Q: What does r2SCAN give for Ag4LiZn3 in Im-3m?
A: The density of states within about 0.4 eV of the Fermi energy is 0.279 states/eV per atom.